Calculated properties

r2SCAN with HSE06 band edges predicts that substitutional Bi on the Hf site in monoclinic HfO2 (space group #14) (remark: this method missed its lab check) has a most positive stable charge state of 1 e and a lowest stable charge state of -1 e.
r2SCAN gives an isolated [100] nanowire with a diameter of 1.64 nm, made of CoSi2 (space group #225) (90 atoms per repeat, as Co30Si60) a bond deficit of the ideal cut normalised to the bulk bond count (r_cut = 2.76 Å) of 14 % and an undercoordinated atom fraction (as cut, before relaxation) of 44 %.
RPBE//r2SCAN+rVV10 predicts that the reaction Al* + 3 F* + 2 SiI4(g) → Al vacancy + AlFI2(g) + 2 SiFI3(g) at a top Al atom (originally bonded to 5 F) on non-crystalline AlF3 (1.39 nm² cell) (remark: r2SCAN+rVV10 missed its lab check on which materials etch; one site of one small amorphous model) has an overall energy of reaction per atom etched of 2.02 eV.
PBEsol + Boltzmann transport with a constant mean free path gives beta1-Cu3Al (r2SCAN structure) (remark: the same calculation in r2SCAN missed its lab check; the lattice has imaginary phonons at 295 K in one or more functionals) an ordinary RH at 295 K (low-field limit, negative if electron-like) of 0.477 ×10⁻¹⁰ m³/C.
harmonic transition-state theory on RPBE//rev-vdW-DF2 gives the reaction CCN* → C2* + N* on Ni/Si-terminated NiSi(111) a log10(kf/s⁻¹) at 200 °C of -3.6, a log10(kf/s⁻¹) at 300 °C of -0.6, a log10(kf/s⁻¹) at 400 °C of 1.6 and a lg(k_rev/s⁻¹) at 300 °C, site-normalised, unit coverages of 1.1.
ωB97X-D3(BJ) predicts that the gas-phase ligand-exchange reaction Si(OCH3)4 + Si2H6 → SiH(OCH3)3 + CH3OSiH2SiH3 has an entropy of the singlet transition state relative to the separated reactants at 298 K and 1 bar of -189.1 J/(mol K) and a zero-point vibrational energy contribution to the enthalpy of activation from separated reactants along the singlet path of 10.9 kJ mol⁻¹.
rev-vdW-DF2 with HSE06 band edges gives substitutional C on the Te site in alpha-GeTe (with the pure elements as reservoirs) (remark: not checked against measurements) a defect formation energy with EF halfway between the VBM and CBM of 2.89 eV and a stable charge state q at midgap EF of -2 e.
PBE0-D3(BJ)//ωB97X-D3(BJ) predicts that the gas-phase ion-pair formation e⁻ + IMe → C4H5N2⁻ (SMILES C[N+]1=[C-][N]C=C1) + CH3⁺ + e⁻ (parent molecule: 1,3-dimethylimidazol-2-ylidene) (remark: not checked against measurements) has a thermochemical threshold Eth(0 K) of 11.54 eV.
r2SCAN gives a Zn atom (neighbours O at 1.95, 1.98 and 2.11 Å; nearest metal Zn at 2.73 Å; 2.84 Å from the defect) with the most spin in its sphere at an O vacancy holding one H (charge 0; as H on metal; the missing O was bonded to 1 Ga and 2 Zn; nearest metals Ga at 1.8 Å, Zn at 2.1 Å, Zn at 2.7 Å, Zn at 2.8 Å and Zn at 3.7 Å) in amorphous In-Ga-Zn oxide (In:Ga:Zn = 1:1:2) (remark: a learned potential made the glass; it may ionize in a larger cell; this form is never the stable one in HSE06) an atomic s spin population ρs in the PAW sphere of 0.091 electrons, an on-site p spin magnetisation within the PAW radius of 0.050 electrons and a nd↑ − nd↓ in the atom's PAW sphere of -0.001 electrons.
r2SCAN with semicore states gives a Zn atom (bonded to 4 O at 1.97 to 2.05 Å) (the lower in coupling of 2 such) in In-Ga-Zn oxide (amorphous, 5:1:6 metal atomic ratio) (defect-free, quenched sample 1) (remark: such values missed their lab check; a learned potential made the glass) a ⁶⁷Zn quadrupole coupling constant (C_Q) of -19.6 MHz.
r2SCAN predicts that an In atom (bonded to 5 O; 2.50 Å from the defect) at interstitial H (charge +1; as a hydroxyl; nearest metals In at 2.5 Å, Ga at 2.5 Å, Zn at 2.5 Å, In at 2.5 Å and In at 3.0 Å) in amorphous InGaZnO4 (remark: not checked against measurements; a learned potential made the glass; without the cell's charged background, about 0.2 eV higher per unit of positive charge; with the core hole its sign may differ) has an initial-state chemical shift of the In 1s binding energy from its mean in the defect-free film of 0.51 eV and an initial-state ΔBE(In 1s) vs. the same atom without the defect of 0.58 eV.
B2GP-PLYP-D3(BJ)//ωB97X-D3(BJ) predicts that the gas-phase dissociation SnMe(NH2)2 → Sn(NH2)2 + CH3 (remark: not checked against measurements) has a ΔE_diss(0 K) of 0.75 eV.
r2SCAN+rVV10 gives silicon-doped ZrO2, antipolar orthorhombic phase (Pbca), dopant concentration 6.25% of cation sites (clamped to the polar phase's (111) plane at +1% biaxial strain, in its own lowest orientation, one quasi-random Zr30Si2O64 cell) (remark: not checked against measurements) a short lattice constant of the pseudocubic cell of 5.063 angstrom, an intermediate-length cell edge in the pseudocubic setting of 5.094 angstrom and a long-axis lattice parameter of the pseudocubic cell of 5.254 angstrom.
rev-vdW-DF2 predicts that Sn_6/hydroxylated α-Al2O3(0001) with 15.3 μ-OH per nm² (unreacted with the surface) (remark: the same calculation in r2SCAN+rVV10 missed its lab check; the flat form isn't level) has an energy of the heaped or upright form less the flat-lying form of -0.86 eV.
CCSD(T)//ωB97X-D3(BJ) gives the electron-induced loss of a singly charged fluorine cation from gas-phase SFCl leaving neutral SCl and 2 free electrons (remark: not checked against measurements) a thermochemical threshold Eth(0 K) of 20.81 eV.
RPBE-D3//r2SCAN+rVV10 predicts that Si2H6 at the mono-H-terminated Si(111) surface, one H per topmost Si (coverage 0.87 per nm², intact) (remark: not checked against measurements) has an E_ads (negative for stable adsorption) of -0.22 eV.